Computed values

Compound	Symmetry	System	Functional	Result
Sc2ZrPd	P4/mmm, tetragonal	neutral scandium antisite on the zirconium site (Sc_Zr), supercell size: 32 atoms, reference: pure elements	PET-OMAD-S (machine-learned potential)	formation energy 0.08 eV
Y2NiP	Amm2, orthorhombic	(010)-oriented surface, 11.6 Å thick layer	DFT (PBEsol)	surface energy 1.59 J/m²